r2SCAN+rVV10 run on ordered Ba0.5Sr0.5PtTe in Imm2 finished: atomic volume = 27.4 Å³ per atom
GAM run on Al3BAs4 in Cm finished: atomic volume = 21.2 Å³ per atom
r2SCAN meta-GGA run on CoPdO2 delafossite finished: atomic volume = 10.3 Å³ per atom
DFT-LDA run on In3SbTe6 in Pm finished: atomic volume = 30.0 Å³ per atom